Simulation summary

TiF$_3$···HF complex in the exit channel of the gas-phase abstraction reaction between TiF$_4$ and atomic hydrogen, S = 1/2 by ωB97M-V//ωB97X-D3(BJ) (remark: not checked against measurements) -> relative enthalpy ΔH at 298 K (isolated reactants taken as zero) -75.2 kJ/mol
encounter complex in the gas-phase protolytic reaction of Ga(C$_2$H$_5$)$_3$ with CH$_3$OH yielding Ga(C$_2$H$_5$)$_2$(CH$_3$O) and C$_2$H$_6$, in the singlet electronic state by r2SCAN-D4//ωB97X-D3(BJ) (remark: not checked against measurements) -> relative enthalpy ΔH at 298 K (isolated reactants taken as zero) -54.1 kJ/mol
reactant adduct in the vapor-phase ligand-exchange step WF$_6$ + AlH$_3$ → WHF$_5$ + AlH$_2$F, in the singlet electronic state by ωB97M-V//ωB97X-D3(BJ) (remark: not checked against measurements) -> relative enthalpy ΔH at 298 K (isolated reactants taken as zero) -17.4 kJ/mol
intermediate minimum on the potential energy surface for the gas-phase ligand exchange AlCl₃ + AlI₃ → AlCl₂I + AlClI₂, on the singlet surface, new bonds made with the old ones still present by PBE0-D3(BJ)//ωB97X-D3(BJ) (remark: not checked against measurements) -> relative enthalpy ΔH at 298 K (isolated reactants taken as zero) -120.6 kJ/mol